Computed values

| Compound | Symmetry | Case | Theory | Remark | Result | measured |
|---|---|---|---|---|---|---|
| MoRh | Cmmm | - | HSEsol | - | calculated bandgap energy 0.00 eV | MoRh (phase not stated): band gap 0 eV (a metal, no gap) |
| trigonal YScCu2O4 | P-3m1, No. 164 | - | HSE06 hybrid DFT | - | calculated minimum direct band gap 3.861 eV | - |
| tetragonal Na3AuI2 | I4/mmm, No. 139 | - | HSE06 hybrid DFT | - | heat of formation -0.99 eV/atom | - |
| monoclinic SrCaSb2N2 | Pm, No. 6 | - | DFT (PBEsol) | - | maximum phonon frequency at Γ (simulation cell) 641.7 cm-1; mixing energy relative to CaSbN and SrSbN in the P21/m structure 22.59 meV/atom | - |
| Tl2HgSiSe4 | I-42m | +1.2% shear strain between [110] and [001] | HSE06 hybrid DFT | - | calculated minimum direct band gap 1.470 eV; strain-induced change in total energy 0.077 meV/atom; shear component of the stress tensor 0.064 GPa | - |
| orthorhombic IrPtCuAl | Pmmm, No. 47 | - | optB88-vdW | - | average volume per atom 13.9 Å³ per atom | - |
| PtN2 | Pa-3 | +0.75% uniaxial strain along [001] | sX-LDA | - | calculated bandgap energy 1.69 eV | - |
| BaCu2GeS3Se | P1 | +2% biaxial strain in the (100) plane | r2SCAN+D3(BJ) | - | strain-induced change in total energy 4.729 meV/atom; average in-plane stress (tensile positive) 1.645 GPa | - |
| rhombohedral CaZn2WO6 | R3, No. 146 | - | HSE06 hybrid DFT | - | calculated bandgap energy 4.45 eV | - |
| tetragonal Hf2TaIn | P4/mmm, No. 123 | - | HSE06 hybrid DFT | - | heat of formation -0.13 eV/atom | - |
| monoclinic In3GaAs3Sb | Pm, No. 6 | [001] axis strained uniaxially by +1.5% | HSE06 hybrid DFT | - | strain-induced change in total energy 1.632 meV/atom; axial stress under uniaxial loading (tensile positive) 1.222 GPa | - |
| tetragonal IrPd | P4/mmm, No. 123 | - | HSE06 hybrid DFT | - | electronic density of states near the Fermi level (within about 0.2 eV) 0.853 states/eV per atom; average Fermi velocity 5.110 10⁵ m/s | - |
| orthorhombic BaAg2VS4 | I222, No. 23 | - | AM05 | - | electronic density of states near the Fermi level (within about 0.2 eV) 0.464 states/eV per atom; spin polarization ratio near the Fermi energy 98.86 %; maximum local spin moment 0.983 μ_B | - |
| triclinic AlPS3Se | P1, No. 1 | +1.6% isotropic strain within the (001) plane | DFT (PBEsol) | - | strain-induced change in total energy 0.710 meV/atom; average in-plane stress (tensile positive) 0.311 GPa | - |
| orthorhombic Mg3Ir2Cu | Cmmm, No. 65 | - | DFT (PBEsol) | - | compression modulus 127 GPa | - |
| rhombohedral CsNa2BiBr6 | R3, No. 146 | - | r2SCAN meta-GGA | - | calculated minimum direct band gap 3.996 eV | - |
| orthorhombic GaAl2BSb4 | Pmm2, No. 25 | - | HSE06 hybrid DFT | - | calculated bandgap energy 0.67 eV | - |
| hexagonal ordered Si0.5Sn0.5 | P-6m2, No. 187 | -1% isotropic strain within the (0001) plane | PET-OMAD-S (machine-learned potential) | - | strain-induced change in total energy 2.157 meV/atom; average in-plane stress (tensile positive) -1.295 GPa | - |
| cubic TiIrZnAl | F-43m, No. 216 | - | HSE06 hybrid DFT | - | calculated bandgap energy 0.72 eV | - |
| Zr4InO2S | P-6m2 | - | r2SCAN meta-GGA | - | electron-phonon resistivity at 300 K 167.4 uOhm cm | - |
| rhombohedral ordered In0.2Ga0.8Sb | R3m, No. 160 | pressure: 6 GPa | HSE06 hybrid DFT | - | calculated minimum direct band gap 0.892 eV | - |
| WNb | P21/m | on the lattice of TaNb | HSEsol | - | calculated bandgap energy 0.00 eV | - |
| TaMoCo6 | P4/mmm | - | MACE-MPA-0 (machine-learned potential) | - | heat of formation -0.12 eV/atom | - |
| monoclinic V2TaC2 | C2/c, No. 15 | - | r2SCAN meta-GGA | - | electronic density of states near the Fermi level (within about 0.2 eV) 0.512 states/eV per atom | - |
| tetragonal Ca8ZnAg3 | P422, No. 89 | - | DFT (PBEsol) | - | electronic density of states near the Fermi level (within about 0.4 eV) 0.798 states/eV per atom; maximum phonon frequency at Γ (simulation cell) 179.3 cm-1 | - |
| hexagonal SrAg2Sn3 | P6/mmm, No. 191 | - | HSE06 hybrid DFT | - | compression modulus 53 GPa | - |
| tetragonal K2CdGeSe4 | I-4, No. 82 | - | DFT (PBEsol) | - | lowest zone-center optical phonon frequency (negative if imaginary) 34.36 cm-1; mean high-frequency relative permittivity 5.577; static refractive index n(0) averaged over directions 2.362; double refraction (ne − no) -0.112 | - |
| tetragonal GaAl2P2Sb | I-4m2, No. 119 | +2% isotropic strain within the (001) plane | DFT (PBEsol) | without LO-TO splitting | top zone-centre optical mode 398 cm-1 | - |
| tetragonal CrMoPd8 | P4/m, No. 83 | same cell size and shape as CrMoNi8 | r2SCAN meta-GGA | without LO-TO splitting | top zone-centre optical mode 401 cm-1 | - |
| monoclinic K2CaZnSTe2 | Cm, No. 8 | - | r2SCAN meta-GGA | - | lowest zone-center optical phonon frequency (negative if imaginary) 62.13 cm-1; mean high-frequency relative permittivity 4.408; static refractive index n(0) averaged over directions 2.099 | - |
| cubic RhAsSe | P213, No. 198 | pressure: 10 GPa | HSE06 hybrid DFT | - | calculated minimum direct band gap 2.090 eV | - |
| orthorhombic InAlNSb | P2221, No. 17 | - | HSE06 hybrid DFT | doubtful: it relaxed to a cell whose proportions differ from the given one's by over 8% | average volume per atom 20.6 Å³ per atom | - |